{"formula": "SiCl", "sg": "P-3m1, trigonal", "xc": "r2SCAN+rVV10", "mass density [g/cm^3]": 2.10, "E_hull (compound itself excluded from the hull) [meV per atom]": 115, "cohesive energy [eV per atom]": 3.89}
{"formula": "SmS", "sg": "Fm-3m, cubic", "case": "without spin polarization", "xc": "PBE", "mass density [g/cm^3]": 6.66, "DOS at EF [per eV per atom]": 0.46, "measured": "SmS (Fm-3m): density 5.64 g/cm³ (pycnometry)"}
{"formula": "Na₃Co₃Ge₂O₁₀", "sg": "C2/m, monoclinic", "xc": "r2SCAN", "mass density [g/cm^3]": 4.83, "E_hull (compound itself excluded from the hull) [meV per atom]": -1, "cohesive energy [eV per atom]": 4.68}
{"formula": "Cs₃Sb", "sg": "Pm-3m, cubic", "xc": "PBE", "mass density [g/cm^3]": 1.96, "E_hull (compound itself excluded from the hull) [meV per atom]": 148, "cohesive energy [eV per atom]": 1.43, "DOS at EF [per eV per atom]": 0.54, "measured": "Cs3Sb (phase not stated): density 4.54 g/cm³ (X-ray density)"}
{"formula": "LaTiO3", "sg": "R-3c", "xc": "r2SCAN", "mass density [g/cm^3]": 6.31, "E_hull (compound itself excluded from the hull) [meV per atom]": 11, "cohesive energy [eV per atom]": 6.94, "DOS at EF [per eV per atom]": 0.36}
{"formula": "2H-LiNbS₂", "xc": "r2SCAN", "mass density [g/cm^3]": 4.29, "E_hull (compound itself excluded from the hull) [meV per atom]": -62}
{"formula": "stannite Cu2CdSiTe4", "sg": "I-42m", "xc": "r2SCAN+rVV10", "mass density [g/cm^3]": 5.86, "E_hull (compound itself excluded from the hull) [meV per atom]": 5, "cohesive energy [eV per atom]": 3.26, "measured": "density 5.86 g/cm³ (stannite, 300 K, X-ray)"}
{"formula": "V₂O₅", "sg": "C2/m, monoclinic", "xc": "r2SCAN+U", "mass density [g/cm^3]": 3.19, "E_hull (compound itself excluded from the hull) [meV per atom]": 37, "measured": "V2O5 (Pmmn): density 3.357 g/cm³"}
{"formula": "Tl₂PbHgF₆", "sg": "R3, rhombohedral", "xc": "r2SCAN+rVV10", "mass density [g/cm^3]": 8.55, "cohesive energy [eV per atom]": 3.38}
{"formula": "Ba₃In₂O₅I₂", "sg": "I4/mmm, tetragonal", "xc": "PBE", "mass density [g/cm^3]": 5.63, "E_hull (compound itself excluded from the hull) [meV per atom]": 25, "cohesive energy [eV per atom]": 4.38}
{"formula": "La₅Sn₃", "sg": "I4/mcm, tetragonal", "case": "without spin polarization", "xc": "PBE", "mass density [g/cm^3]": 6.67, "cohesive energy [eV per atom]": 4.54, "DOS at EF [per eV per atom]": 1.37}
{"formula": "LaRhTe", "sg": "Pnma, orthorhombic", "xc": "r2SCAN", "mass density [g/cm^3]": 8.21, "E_hull (compound itself excluded from the hull) [meV per atom]": 8, "cohesive energy [eV per atom]": 5.17, "DOS at EF [per eV per atom]": 0.026}
{"formula": "TiP-type MoC", "xc": "r2SCAN", "mass density [g/cm^3]": 8.57, "E_hull (compound itself excluded from the hull) [meV per atom]": 231, "cohesive energy [eV per atom]": 6.55, "DOS at EF [per eV per atom]": 0.67, "measured": "MoC (hexagonal): density 9150 kg/m³"}
{"formula": "Ba₂CoMnO₆", "sg": "Pmma, orthorhombic", "xc": "r2SCAN+U", "mass density [g/cm^3]": 5.97, "E_hull (compound itself excluded from the hull) [meV per atom]": 4}
{"formula": "NaSbS₂", "sg": "Fdd2, orthorhombic", "xc": "r2SCAN+rVV10", "mass density [g/cm^3]": 3.76, "E_hull (compound itself excluded from the hull) [meV per atom]": 17, "cohesive energy [eV per atom]": 3.32, "measured": "NaSbS2 (β, NaCl type, high-temperature modification, Fm-3m): density 3.54 g/cm³ (directly measured, not X-ray density)"}
{"formula": "H6P2O5Cl2", "sg": "P1", "xc": "r2SCAN+D4", "mass density [g/cm^3]": 1.73, "E_hull (compound itself excluded from the hull) [meV per atom]": 77}
{"formula": "K₂PtP₂", "sg": "Cmcm, orthorhombic", "xc": "r2SCAN", "mass density [g/cm^3]": 4.37, "cohesive energy [eV per atom]": 3.22, "DOS at EF [per eV per atom]": 0.66}
{"formula": "beta-ReO₂", "xc": "r2SCAN", "mass density [g/cm^3]": 11.61, "cohesive energy [eV per atom]": 6.05, "measured": "density 11.4 g/cm³ (orthorhombic, high-temperature form)"}
{"formula": "La₂TeCl₂", "sg": "R-3m, rhombohedral", "xc": "r2SCAN+rVV10", "mass density [g/cm^3]": 5.06, "cohesive energy [eV per atom]": 4.91, "DOS at EF [per eV per atom]": 0.389}
{"formula": "Cs₂AgTeCl", "sg": "P6₃/mmc, hexagonal", "xc": "r2SCAN", "mass density [g/cm^3]": 4.49, "E_hull (compound itself excluded from the hull) [meV per atom]": 3, "cohesive energy [eV per atom]": 2.93}
{"formula": "NaPtSb", "sg": "P2₁3, cubic", "xc": "r2SCAN", "mass density [g/cm^3]": 7.26, "cohesive energy [eV per atom]": 3.57, "DOS at EF [per eV per atom]": 0.23}
{"formula": "CsCoO₂", "sg": "Cmcm, orthorhombic", "xc": "r2SCAN", "mass density [g/cm^3]": 4.20, "E_hull (compound itself excluded from the hull) [meV per atom]": 21, "cohesive energy [eV per atom]": 4.21}
{"formula": "ScFeCo", "sg": "Imma", "xc": "r2SCAN", "mass density [g/cm^3]": 6.20, "E_hull (compound itself excluded from the hull) [meV per atom]": -8, "cohesive energy [eV per atom]": 4.75, "DOS at EF [per eV per atom]": 0.50}
{"formula": "FeRh₂Zn", "sg": "Fm-3m, cubic", "xc": "r2SCAN", "mass density [g/cm^3]": 10.24, "cohesive energy [eV per atom]": 4.65, "DOS at EF [per eV per atom]": 0.375}
{"formula": "Ba2CuWO6", "sg": "I4/mmm", "xc": "r2SCAN", "mass density [g/cm^3]": 7.61}
{"formula": "Au₂ReBr₂Cl₄", "sg": "P2₁2₁2, orthorhombic", "xc": "r2SCAN+rVV10", "mass density [g/cm^3]": 6.49, "E_hull (compound itself excluded from the hull) [meV per atom]": 48, "cohesive energy [eV per atom]": 3.15, "DOS at EF [per eV per atom]": 0.16}
{"formula": "ScRhSi", "sg": "P-62m, hexagonal", "xc": "r2SCAN", "mass density [g/cm^3]": 6.21, "E_hull (compound itself excluded from the hull) [meV per atom]": 35, "cohesive energy [eV per atom]": 5.85, "DOS at EF [per eV per atom]": 0.30}
{"formula": "Ti₅NbSb₂", "sg": "P-4m2, tetragonal", "xc": "PBE", "mass density [g/cm^3]": 6.67, "E_hull (compound itself excluded from the hull) [meV per atom]": 3, "cohesive energy [eV per atom]": 5.21, "DOS at EF [per eV per atom]": 1.68}
{"formula": "CsAg₂As", "sg": "I4₁/amd, tetragonal", "xc": "r2SCAN", "mass density [g/cm^3]": 5.04, "E_hull (compound itself excluded from the hull) [meV per atom]": 109, "cohesive energy [eV per atom]": 2.54}
{"formula": "LuOCl", "sg": "P4/nmm, tetragonal", "xc": "r2SCAN+D4", "mass density [g/cm^3]": 7.87, "E_hull (compound itself excluded from the hull) [meV per atom]": 60}
{"formula": "CuZnO(PO4)", "sg": "C2/m", "xc": "r2SCAN", "mass density [g/cm^3]": 4.27, "cohesive energy [eV per atom]": 4.51}
{"formula": "PON", "sg": "C2", "xc": "r2SCAN+rVV10", "mass density [g/cm^3]": 2.24, "cohesive energy [eV per atom]": 5.01}